[r2SCAN+rVV10] LaNI (C2/m): electron effective mass = 1.60 m_e